{"formula": "Co5Cu2", "sg": "R-3m", "xc": "PBEsol", "E_f [eV atom⁻¹]": 0.07}
{"formula": "orthorhombic Pt4Sn", "sg": "Imma, No. 74", "xc": "PBEsol", "E_f [eV atom⁻¹]": -0.23}
{"formula": "MgCN2", "sg": "R-3m", "xc": "SCAN+rVV10", "remark": "doubtful: it includes the strain energy of another functional's geometry", "E_f [eV atom⁻¹]": -0.85, "experimental value": "formation enthalpy -61 kcal/mol (298 K)"}
{"formula": "IrCo2NiGa4", "sg": "R-3m", "xc": "HSE06", "remark": "doubtful: it includes the strain energy of another functional's geometry", "E_f [eV atom⁻¹]": -0.43}
{"formula": "Hf2Zr5TiC4N4", "sg": "C2/m", "xc": "PET-OMat-S (machine-learned potential)", "E_f [eV atom⁻¹]": -1.39}
{"formula": "orthorhombic Co3PdZr2Si4", "sg": "C222, No. 21", "xc": "AM05", "remark": "doubtful: it includes the strain energy of another functional's geometry", "E_f [eV atom⁻¹]": -0.88}
{"formula": "rhombohedral Mg4Au2Sn", "sg": "R-3m, No. 166", "xc": "r2SCAN+SOC", "E_f [eV atom⁻¹]": -0.40}
{"formula": "monoclinic W3VSe5Te3", "sg": "Pm, No. 6", "xc": "rev-vdW-DF2", "E_f [eV atom⁻¹]": -0.39}